First-principles data

r²SCAN predicts that MgAl₂S₄ (space group I-42d) has a formation energy of -1.34 eV/atom.
r2SCAN+U gives K2Fe(SO4)F2 (space group P-1) (remark: the magnetic order is undecided) a largest atomic moment of 3.43 μB, a magnetisation of 0.29 T and a lead of parallel spins over the best other order of 0.0 meV per magnetic atom.